First-principles data

Crystal; System; Functional; Remark; Energy relative to the bulk rutile (P42/mnm) phase and free H2O at 0 K [meV per cation]; Energy of the crystal that it was cut from relative to the bulk rutile (P42/mnm) phase [meV per cation]
free-standing (001)-oriented anatase TiO2 film (I41/amd, 6 cation layers thick); 2×2 in-plane cell, uptake of 3 H2O per face per 57 Å²; r²SCAN+rVV10; "not checked against measurements; these methods wrongly put other TiO2 phases below rutile"; 65.0; -4.3